Simulation summary

Formula & Case & Method & Remark & Result \\
\hline
low-density non-crystalline InGaZnO4 (mass density 5.24 g/cm³) & O atom (bonded to 2 In and 1 Ga; 3.35 Å from the defect) at an O vacancy holding two H (charge 0; as two H on metals; the missing O was bonded to 1 In, 1 Ga and 1 Zn; nearest metals Ga at 1.7 Å, Zn at 2.0 Å, In at 2.6 Å, Zn at 3.0 Å and In at 3.6 Å) & r²SCAN & not checked against measurements; a learned potential made the glass; includes a lasting rearrangement of the glass; with the core hole its sign may differ & initial-state contribution to the O 1s binding energy shift from the average over O atoms in the defect-free film -0.23 eV; change in the atom's initial-state O 1s binding energy on introducing the defect 0.09 eV \\
amorphous In-Ga-Zn-O (In:Ga:Zn = 3:2:1) & O atom (bonded to 1 In and 2 Ga; 2.86 Å from the defect) at an O vacancy (charge +2; the missing O was bonded to 2 In, 1 Ga and 1 Zn; nearest metals In at 2.5 Å, Zn at 2.5 Å, In at 2.6 Å, Ga at 3.1 Å and Ga at 3.1 Å) & r²SCAN & not checked against measurements; a learned potential made the glass; without the cell's charged background, about 0.2 eV higher per unit of positive charge; with the core hole its sign may differ & initial-state contribution to the O 1s binding energy shift from the average over O atoms in the defect-free film 0.23 eV; change in the atom's initial-state O 1s binding energy on introducing the defect -0.09 eV \\
amorphous indium zinc oxide with an atomic In:Zn ratio of 5:1 & O atom (bonded to 4 In; to 3 In without the defect; 2.20 Å from the defect) at an O vacancy with one H 4.1 Å away (charge +1; as H on metal; the missing O was bonded to 4 In; the metals nearest to the vacant site are In at 2.2 Å, In at 2.3 Å, In at 2.5 Å, In at 2.7 Å and Zn at 2.9 Å) & r²SCAN & not checked against measurements; a learned potential made the glass; without the cell's charged background, about 0.2 eV higher per unit of positive charge; with the core hole its sign may differ & initial-state contribution to the O 1s binding energy shift from the average over O atoms in the defect-free film 0.33 eV; change in the atom's initial-state O 1s binding energy on introducing the defect 0.25 eV \\
amorphous gallium zinc oxide with an atomic Ga:Zn ratio of 1:2 & O atom (bonded to 4 Zn; 2.67 Å from the defect) at an O vacancy (charge +2; the missing O was bonded to 1 Ga and 3 Zn; nearest metals Zn at 2.1 Å, Zn at 2.3 Å, Zn at 2.5 Å, Ga at 3.1 Å and Zn at 3.3 Å) & r²SCAN & not checked against measurements; a learned potential made the glass; includes a lasting rearrangement of the glass; without the cell's charged background, about 0.2 eV higher per unit of positive charge; with the core hole its sign may differ & initial-state contribution to the O 1s binding energy shift from the average over O atoms in the defect-free film -0.01 eV; change in the atom's initial-state O 1s binding energy on introducing the defect 0.33 eV \\
amorphous indium gallium oxide with an atomic In:Ga ratio of 2:1 & O atom (bonded to 2 In and 2 Ga; 3.15 Å from the defect) at an O vacancy holding one H (charge +1; as H on metal; the missing O was bonded to 4 In; nearest metals In at 2.1 Å, In at 2.1 Å, In at 2.4 Å, In at 2.5 Å and Ga at 3.4 Å) & r²SCAN & not checked against measurements; a learned potential made the glass; without the cell's charged background, about 0.2 eV higher per unit of positive charge; with the core hole its sign may differ & initial-state contribution to the O 1s binding energy shift from the average over O atoms in the defect-free film 0.09 eV; change in the atom's initial-state O 1s binding energy on introducing the defect 0.10 eV \\
amorphous indium gallium oxide with an atomic In:Ga ratio of 1:5 & O atom (bonded to 1 In and 2 Ga; 2.73 Å from the defect) at interstitial H (charge -1; as H on metal; nearest metals Ga at 1.6 Å, In at 2.0 Å, In at 3.3 Å, Ga at 3.4 Å and Ga at 3.5 Å) & r²SCAN & not checked against measurements; a learned potential made the glass; usually not the lowest form at this charge; without the cell's charged background, about 0.2 eV higher per unit of positive charge; with the core hole its sign may differ & initial-state contribution to the O 1s binding energy shift from the average over O atoms in the defect-free film 0.03 eV; change in the atom's initial-state O 1s binding energy on introducing the defect -0.25 eV \\
amorphous In-Ga-Zn oxide (In:Ga:Zn = 1:2:1) & O atom (bonded to 1 In, 2 Ga and 1 Zn; 3.01 Å from the defect) at an O vacancy holding one H (charge +1; as H on metal; the missing O was bonded to 1 In and 2 Ga; nearest metals Ga at 1.9 Å, In at 2.1 Å, Ga at 2.4 Å, Zn at 2.8 Å and In at 3.6 Å) & r²SCAN & not checked against measurements; a learned potential made the glass; without the cell's charged background, about 0.2 eV higher per unit of positive charge; with the core hole its sign may differ & initial-state contribution to the O 1s binding energy shift from the average over O atoms in the defect-free film 0.64 eV; change in the atom's initial-state O 1s binding energy on introducing the defect 0.12 eV \\
amorphous In-Ga-Zn-O (In:Ga:Zn = 3:1:1) & O atom (bonded to 2 In and 2 Zn; 2.98 Å from the defect) at an O vacancy (charge +2; the missing O was bonded to 2 In and 2 Zn; nearest metals Zn at 2.2 Å, In at 2.5 Å, Zn at 2.6 Å, In at 2.7 Å and Zn at 3.6 Å) & r²SCAN & not checked against measurements; a learned potential made the glass; without the cell's charged background, about 0.2 eV higher per unit of positive charge; with the core hole its sign may differ & initial-state contribution to the O 1s binding energy shift from the average over O atoms in the defect-free film 0.61 eV; change in the atom's initial-state O 1s binding energy on introducing the defect 0.16 eV \\
amorphous gallium zinc oxide with an atomic Ga:Zn ratio of 1:1 & O atom (bonded to 1 Ga and 3 Zn; 2.99 Å from the defect) at interstitial H (charge -1; as H on metal; nearest metals Zn at 1.6 Å, Zn at 1.8 Å, Ga at 3.1 Å, Ga at 3.2 Å and Zn at 3.3 Å) & r²SCAN & not checked against measurements; a learned potential made the glass; usually not the lowest form at this charge; without the cell's charged background, about 0.2 eV higher per unit of positive charge; with the core hole its sign may differ & initial-state contribution to the O 1s binding energy shift from the average over O atoms in the defect-free film 0.27 eV; change in the atom's initial-state O 1s binding energy on introducing the defect 0.02 eV \\
amorphous In-Ga-Zn-O (In:Ga:Zn = 1:4:1) & O atom (bonded to 3 Ga; 2.71 Å from the defect) at interstitial H (charge +1; as a hydroxyl; nearest metals Ga at 2.3 Å, In at 2.5 Å, In at 2.5 Å, Ga at 2.6 Å and Ga at 2.8 Å) & r²SCAN & not checked against measurements; a learned potential made the glass; without the cell's charged background, about 0.2 eV higher per unit of positive charge; with the core hole its sign may differ & initial-state contribution to the O 1s binding energy shift from the average over O atoms in the defect-free film 0.51 eV; change in the atom's initial-state O 1s binding energy on introducing the defect 0.13 eV \\
amorphous In-Ga-Zn-O (In:Ga:Zn = 2:1:3) & O atom (neighbours Zn at 1.90 Å (which has 4 O), Zn at 1.92 Å (4 O), Zn at 1.99 Å (4 O), In at 2.19 Å (5 O)), defect-free, quenched sample 7 & r²SCAN & not checked against measurements; a learned potential made the glass & initial-state contribution to the O 1s binding energy shift from the average over O atoms in the defect-free film 0.17 eV \\
amorphous gallium zinc oxide with an atomic Ga:Zn ratio of 2:1 & O atom (bonded to 3 Ga; 2.96 Å from the defect) at interstitial H (charge -1; as a hydroxyl; nearest metals Ga at 2.4 Å, Ga at 2.4 Å, Ga at 2.6 Å, Ga at 2.9 Å and Ga at 3.0 Å) & r²SCAN & not checked against measurements; a learned potential made the glass; metals trap two of the electrons; includes a lasting rearrangement of the glass; without the cell's charged background, about 0.2 eV higher per unit of positive charge; with the core hole its sign may differ & initial-state contribution to the O 1s binding energy shift from the average over O atoms in the defect-free film -0.37 eV; change in the atom's initial-state O 1s binding energy on introducing the defect -1.03 eV \\
amorphous In-Ga-Zn-O (In:Ga:Zn = 1:1:4) & O atom (of a hydroxyl; neighbours Zn at 1.98 Å (which has 3 O), Zn at 2.01 Å (4 O), Zn at 2.15 Å (5 O); H at 1.002 Å; 1.0 Å from the defect) at interstitial H (charge -1; as a hydroxyl; nearest metals Zn at 2.3 Å, Zn at 2.7 Å, Zn at 2.7 Å, Ga at 2.8 Å and In at 2.8 Å) & r²SCAN & not checked against measurements; a learned potential made the glass; metals trap two of the electrons, and in HSE06 such forms are almost never as stable as charge +1; includes a lasting rearrangement of the glass; without the cell's charged background, about 0.2 eV higher per unit of positive charge; with the core hole its sign may differ & initial-state contribution to the O 1s binding energy shift from the average over O atoms in the defect-free film 0.51 eV; change in the atom's initial-state O 1s binding energy on introducing the defect 0.98 eV \\
In2O3 (amorphous) & O atom (bonded to 3 In; 2.75 Å from the defect) (the lower in shift of 2 such) at interstitial H (charge -1; as H on metal; nearest metals In at 2.1 Å, In at 2.2 Å, In at 2.4 Å, In at 2.5 Å and In at 3.2 Å) & r²SCAN & not checked against measurements; a learned potential made the glass; usually not the lowest form at this charge; includes a lasting rearrangement of the glass; without the cell's charged background, about 0.2 eV higher per unit of positive charge; with the core hole its sign may differ & initial-state contribution to the O 1s binding energy shift from the average over O atoms in the defect-free film -0.45 eV; change in the atom's initial-state O 1s binding energy on introducing the defect 0.00 eV \\
amorphous In-Ga-Zn oxide (In:Ga:Zn = 1:3:6) & O atom (bonded to 1 Ga and 3 Zn; 2.39 Å from the defect) at an O vacancy holding one H (charge -1; as H on metal; the missing O was bonded to 1 In, 1 Ga and 2 Zn; nearest metals Zn at 1.6 Å, Zn at 1.8 Å, Ga at 2.2 Å, In at 2.3 Å and Zn at 2.6 Å) & r²SCAN & not checked against measurements; a learned potential made the glass; it may ionize in a larger cell; metals trap two of the electrons, and in HSE06 such forms are almost never as stable as charge +1; without the cell's charged background, about 0.2 eV higher per unit of positive charge; with the core hole its sign may differ & initial-state contribution to the O 1s binding energy shift from the average over O atoms in the defect-free film -0.27 eV; change in the atom's initial-state O 1s binding energy on introducing the defect -0.16 eV \\
amorphous indium zinc oxide with an atomic In:Zn ratio of 2:1 & O atom (neighbours In at 2.02 Å (which has 5 O), In at 2.11 Å (6 O), In at 2.12 Å (6 O); 2.58 Å from the defect) at interstitial H (charge -1; as H on metal; nearest metals In at 1.8 Å, In at 2.1 Å, In at 2.4 Å, Zn at 3.0 Å and Zn at 3.1 Å) & r²SCAN & not checked against measurements; a learned potential made the glass; usually not the lowest form at this charge; without the cell's charged background, about 0.2 eV higher per unit of positive charge; with the core hole its sign may differ & initial-state contribution to the O 1s binding energy shift from the average over O atoms in the defect-free film -1.06 eV; change in the atom's initial-state O 1s binding energy on introducing the defect -1.04 eV \\
amorphous indium gallium oxide with an atomic In:Ga ratio of 3:1 & O atom (bonded to 2 In and 1 Ga; 3.03 Å from the defect) at interstitial H (charge -1; as H on metal; nearest metals Ga at 1.7 Å, In at 2.3 Å, Ga at 2.9 Å, Ga at 3.2 Å and In at 3.3 Å) & r²SCAN & not checked against measurements; a learned potential made the glass; usually not the lowest form at this charge; without the cell's charged background, about 0.2 eV higher per unit of positive charge; with the core hole its sign may differ & initial-state contribution to the O 1s binding energy shift from the average over O atoms in the defect-free film -0.43 eV; change in the atom's initial-state O 1s binding energy on introducing the defect 0.16 eV \\
amorphous In-Ga-Zn-O (In:Ga:Zn = 10:1:1) & O atom (bonded to 1 In, 1 Ga and 1 Zn; 2.48 Å from the defect) at an O vacancy holding one H (charge -1; as H on metal; the missing O was bonded to 3 In and 1 Ga; nearest metals In at 1.8 Å, Ga at 1.9 Å, In at 2.4 Å, In at 2.8 Å and In at 3.4 Å) & r²SCAN & not checked against measurements; a learned potential made the glass; it may ionize in a larger cell; metals trap two of the electrons, and in HSE06 such forms are almost never as stable as charge +1; without the cell's charged background, about 0.2 eV higher per unit of positive charge; with the core hole its sign may differ & initial-state contribution to the O 1s binding energy shift from the average over O atoms in the defect-free film -0.11 eV; change in the atom's initial-state O 1s binding energy on introducing the defect -0.27 eV \\
amorphous In-Ga-Zn-O (In:Ga:Zn = 1:1:2) & O atom (bonded to 4 Zn; 3.65 Å from the defect) at an O vacancy (charge +2; the missing O was bonded to 4 Zn; nearest metals Zn at 1.9 Å, Zn at 2.2 Å, Zn at 2.4 Å, Zn at 2.7 Å and Zn at 2.9 Å) & r²SCAN & not checked against measurements; a learned potential made the glass; without the cell's charged background, about 0.2 eV higher per unit of positive charge; with the core hole its sign may differ & initial-state contribution to the O 1s binding energy shift from the average over O atoms in the defect-free film 0.32 eV; change in the atom's initial-state O 1s binding energy on introducing the defect 0.56 eV \\
amorphous In-Ga-Zn-O (In:Ga:Zn = 5:1:3) & O atom (neighbours Zn at 1.91 Å (which has 4 O), Zn at 1.93 Å (4 O), In at 2.12 Å (4 O); 2.85 Å from the defect) at an O vacancy holding two H (charge 0; as two H on metals; the missing O was bonded to 2 In, 1 Ga and 1 Zn; nearest metals Zn at 2.1 Å, Ga at 2.1 Å, In at 2.2 Å, In at 2.3 Å and In at 3.4 Å) & r²SCAN & not checked against measurements; a learned potential made the glass; with the core hole its sign may differ & initial-state contribution to the O 1s binding energy shift from the average over O atoms in the defect-free film -0.65 eV; change in the atom's initial-state O 1s binding energy on introducing the defect -0.33 eV \\
amorphous Ga-Zn oxide (Ga:Zn = 5:1) & O atom (bonded to 3 Ga; 3.11 Å from the defect) at an O vacancy holding one H (charge +1; as H on metal; the missing O was bonded to 3 Ga; nearest metals Ga at 1.8 Å, Ga at 2.1 Å, Ga at 2.9 Å, Ga at 3.1 Å and Ga at 3.7 Å) & r²SCAN & not checked against measurements; a learned potential made the glass; includes a lasting rearrangement of the glass; without the cell's charged background, about 0.2 eV higher per unit of positive charge; with the core hole its sign may differ & initial-state contribution to the O 1s binding energy shift from the average over O atoms in the defect-free film 0.50 eV; change in the atom's initial-state O 1s binding energy on introducing the defect 0.53 eV \\
amorphous indium gallium oxide with an atomic In:Ga ratio of 1:1 & O atom (bonded to 3 Ga; 2.11 Å from the defect) at interstitial H (charge +1; as a hydroxyl; nearest metals Ga at 2.5 Å, In at 2.6 Å, In at 2.9 Å, Ga at 3.1 Å and Ga at 3.2 Å) & r²SCAN & not checked against measurements; a learned potential made the glass; without the cell's charged background, about 0.2 eV higher per unit of positive charge; with the core hole its sign may differ & initial-state contribution to the O 1s binding energy shift from the average over O atoms in the defect-free film -0.10 eV; change in the atom's initial-state O 1s binding energy on introducing the defect 0.09 eV \\
amorphous indium zinc oxide with an atomic In:Zn ratio of 1:5 & O atom (bonded to 1 In and 3 Zn; 3.71 Å from the defect) at interstitial H (charge -1; as H on metal; nearest metals Zn at 1.6 Å, Zn at 1.7 Å, Zn at 2.9 Å, Zn at 3.2 Å and Zn at 3.2 Å) & r²SCAN & not checked against measurements; a learned potential made the glass; usually not the lowest form at this charge; includes a lasting rearrangement of the glass; without the cell's charged background, about 0.2 eV higher per unit of positive charge; with the core hole its sign may differ & initial-state contribution to the O 1s binding energy shift from the average over O atoms in the defect-free film 0.51 eV; change in the atom's initial-state O 1s binding energy on introducing the defect 0.04 eV \\
amorphous gallium zinc oxide with an atomic Ga:Zn ratio of 1:5 & O atom (bonded to 4 Zn; 2.98 Å from the defect) at an O vacancy holding one H (charge +1; as H on metal; the missing O was bonded to 4 Zn; nearest metals Zn at 1.8 Å, Zn at 1.9 Å, Zn at 2.6 Å, Zn at 2.7 Å and Zn at 3.1 Å) & r²SCAN & not checked against measurements; a learned potential made the glass; without the cell's charged background, about 0.2 eV higher per unit of positive charge; with the core hole its sign may differ & initial-state contribution to the O 1s binding energy shift from the average over O atoms in the defect-free film 0.22 eV; change in the atom's initial-state O 1s binding energy on introducing the defect 0.19 eV \\
amorphous In-Ga-Zn-O (In:Ga:Zn = 2:3:1) & O atom (neighbours Ga at 1.89 Å (which has 4 O), Ga at 1.97 Å (4 O), In at 2.20 Å (5 O); 1.97 Å from the defect) at an O vacancy (charge +2; the missing O was bonded to 1 In and 2 Ga; nearest metals Ga at 2.0 Å, In at 2.0 Å, Ga at 3.0 Å, Ga at 3.1 Å and Ga at 3.5 Å) & r²SCAN & not checked against measurements; a learned potential made the glass; without the cell's charged background, about 0.2 eV higher per unit of positive charge; with the core hole its sign may differ & initial-state contribution to the O 1s binding energy shift from the average over O atoms in the defect-free film 0.77 eV; change in the atom's initial-state O 1s binding energy on introducing the defect 0.94 eV \\
amorphous indium zinc oxide with an atomic In:Zn ratio of 1:3 & O atom (bonded to 1 In and 2 Zn; 2.97 Å from the defect) at interstitial H (charge -1; as H on metal; nearest metals Zn at 1.6 Å, Zn at 1.7 Å, Zn at 2.8 Å, Zn at 3.1 Å and Zn at 3.2 Å) & r²SCAN & not checked against measurements; a learned potential made the glass; usually not the lowest form at this charge; includes a lasting rearrangement of the glass; without the cell's charged background, about 0.2 eV higher per unit of positive charge; with the core hole its sign may differ & initial-state contribution to the O 1s binding energy shift from the average over O atoms in the defect-free film 0.13 eV; change in the atom's initial-state O 1s binding energy on introducing the defect 0.37 eV \\
amorphous In-Ga-Zn-O (In:Ga:Zn = 2:1:1) & O atom (bonded to 1 In, 1 Ga and 1 Zn; 2.71 Å from the defect) at an O vacancy (charge +2; the missing O was bonded to 2 Ga and 1 Zn; nearest metals Ga at 1.8 Å, Zn at 1.9 Å, Ga at 2.7 Å, Ga at 2.7 Å and Ga at 3.4 Å) & r²SCAN & not checked against measurements; a learned potential made the glass; without the cell's charged background, about 0.2 eV higher per unit of positive charge; with the core hole its sign may differ & initial-state contribution to the O 1s binding energy shift from the average over O atoms in the defect-free film 0.12 eV; change in the atom's initial-state O 1s binding energy on introducing the defect -0.27 eV \\
amorphous In-Ga oxide (In:Ga = 1:2) & O atom (bonded to 2 In and 2 Ga; to 1 In and 2 Ga without the defect; 3.28 Å from the defect) at an O vacancy holding one H (charge -1; as H on metal; the missing O was bonded to 2 In and 1 Ga; nearest metals In at 1.9 Å, In at 1.9 Å, Ga at 1.9 Å, In at 3.3 Å and Ga at 3.5 Å) & r²SCAN & not checked against measurements; a learned potential made the glass; metals trap two of the electrons, and in HSE06 such forms are almost never as stable as charge +1; without the cell's charged background, about 0.2 eV higher per unit of positive charge; with the core hole its sign may differ & initial-state contribution to the O 1s binding energy shift from the average over O atoms in the defect-free film 0.33 eV; change in the atom's initial-state O 1s binding energy on introducing the defect -0.11 eV \\
amorphous indium zinc oxide with an atomic In:Zn ratio of 1:1 & O atom (bonded to 2 In and 2 Zn; 2.95 Å from the defect) at an O vacancy holding one H (charge +1; as H on metal; the missing O was bonded to 1 In and 2 Zn; nearest metals Zn at 1.7 Å, Zn at 1.9 Å, In at 2.2 Å, Zn at 3.3 Å and Zn at 3.5 Å) & r²SCAN & not checked against measurements; a learned potential made the glass; without the cell's charged background, about 0.2 eV higher per unit of positive charge; with the core hole its sign may differ & initial-state contribution to the O 1s binding energy shift from the average over O atoms in the defect-free film 0.39 eV; change in the atom's initial-state O 1s binding energy on introducing the defect 0.19 eV \\
amorphous In-Ga-Zn oxide (In:Ga:Zn = 4:1:1) & O atom (neighbours Ga at 1.82 Å (which has 4 O), In at 2.08 Å (5 O), In at 2.11 Å (4 O); 2.57 Å from the defect) at an O vacancy (charge 0; the missing O was bonded to 2 In and 1 Ga; nearest metals In at 1.3 Å, In at 1.9 Å, Ga at 2.6 Å, Zn at 3.1 Å and In at 3.9 Å) & r²SCAN & not checked against measurements; a learned potential made the glass; with the core hole its sign may differ & initial-state contribution to the O 1s binding energy shift from the average over O atoms in the defect-free film -0.16 eV; change in the atom's initial-state O 1s binding energy on introducing the defect 0.39 eV \\
amorphous In-Ga-Zn-O (In:Ga:Zn = 5:1:6) & O atom (bonded to 1 In and 3 Zn; 3.63 Å from the defect) at interstitial H (charge -1; as a hydroxyl; nearest metals Zn at 2.5 Å, Zn at 2.6 Å, Ga at 2.7 Å, In at 2.7 Å and In at 2.8 Å) & r²SCAN & not checked against measurements; a learned potential made the glass; it may ionize in a larger cell; metals trap two of the electrons, and in HSE06 such forms are almost never as stable as charge +1; includes a lasting rearrangement of the glass; without the cell's charged background, about 0.2 eV higher per unit of positive charge; with the core hole its sign may differ & initial-state contribution to the O 1s binding energy shift from the average over O atoms in the defect-free film 0.31 eV; change in the atom's initial-state O 1s binding energy on introducing the defect 0.15 eV \\
amorphous In-Ga-Zn-O (In:Ga:Zn = 1:3:2) & O atom (neighbours Zn at 1.93 Å (which has 5 O), Ga at 1.94 Å (3 O), Zn at 2.10 Å (4 O), Zn at 2.10 Å (4 O); 3.27 Å from the defect) at an O vacancy (charge 0; the missing O was bonded to 2 Ga and 2 Zn; nearest metals Zn at 1.5 Å, Ga at 1.5 Å, Zn at 2.3 Å, Ga at 2.3 Å and Ga at 3.5 Å) & r²SCAN & not checked against measurements; a learned potential made the glass; with the core hole its sign may differ & initial-state contribution to the O 1s binding energy shift from the average over O atoms in the defect-free film -0.09 eV; change in the atom's initial-state O 1s binding energy on introducing the defect -0.39 eV \\